DFT results

Calculations on Al₂GaSb₃ [No. 44] with GGA-PBEsol yield a formation energy of -0.11 eV per atom.